r2SCAN run on tungsten at the coincidence-lattice interface of iridium (111) with the tantalum-terminated (0001) face of WC-type TaN, optimal segregation site, A = 1.02 nm² per solute, coincidence lattice of 16:13 surface meshes, azimuthal rotation 13.9°, TaN strained by 2.7% and 2.7% (remark: an idealized interface, with no sites tried inside the TaN) finished: shortest W-Ir distance from the solute = 2.68 Å, net Bader charge of the W solute = 1.35 e, V_Vor(W solute) = 14.1 Å^3